Computed values

When monoclinic HfZr2Ni4P4 (Pm) is calculated with r2SCAN, the permittivity at 633 nm (ε1) is 7.1 and the permittivity at 633 nm (ε2) is 19.